{"formula": "Ge3Si3N8", "sg": "R3", "case": "+0.75% biaxial strain in the (0001) plane", "xc": "PBEsol", "lowest zone-centre optic mode frequency (negative when imaginary) [cm⁻¹]": 172.0, "mean high-frequency relative permittivity": 5.224, "static refractive index n(0) averaged over directions": 2.286, "birefringence n∥ − n⊥ relative to the optic axis": -0.002}